Task: estimate the PET-OMat-S (machine-learned potential) result for Ti4Zr3N7 (Immm) (-3% biaxial strain parallel to (100)).
Answer: E_strained − E_unstrained 31.30 meV per atom and average in-plane normal stress (+ tensile, − compressive) -16.34 GPa

Q: What does PET-OMat-S (machine-learned potential) give for NiCo4V3Si4 (Pm) (-2.4% biaxial strain parallel to (001))?
A: The E_strained − E_unstrained is 13.19 meV per atom and the average in-plane normal stress (+ tensile, − compressive) is -7.570 GPa.

Q: What does MACE-MPA-0 (machine-learned potential) give for Ti5C2N3 (R-3m) (-3% biaxial strain parallel to (0001))?
A: The E_strained − E_unstrained is 34.82 meV per atom and the average in-plane normal stress (+ tensile, − compressive) is -19.80 GPa.

Q: What does GFN1-xTB (tight binding) give for SnPb3Se4 (Cmmm) (-0.75% biaxial strain in the (001) plane)?
A: The E_strained − E_unstrained is 1.553 meV per atom and the average in-plane normal stress (+ tensile, − compressive) is -1.365 GPa.